First-principles data

the reaction CH2N* → CH2* + N* on Si-terminated NiSi2(111) was studied in rev-vdW-DF2 (remark: not checked against measurements), where its ΔrE for separately adsorbed species equals 0.88 eV.

An O atom (bonded to 1 Ga and 2 Zn; 2.73 Å from the defect) at an O vacancy holding two H (charge 0; as two H on metals; the missing O was bonded to 1 Ga and 2 Zn; nearest metals Zn at 1.7 Å, Ga at 2.2 Å, Zn at 2.6 Å, Zn at 3.3 Å and Ga at 3.7 Å) in a-InGaZnO₄ (low density, 5.53 g/cc) was studied in r²SCAN (remark: not checked against measurements; a learned potential made the glass; includes a lasting rearrangement of the glass; with the core hole its sign may differ), where its initial-state O 1s core-level binding energy shift relative to the O average in the defect-free film equals -0.48 eV and its O 1s binding energy shift without final-state effects, relative to the same atom in the absence of the defect equals 0.12 eV.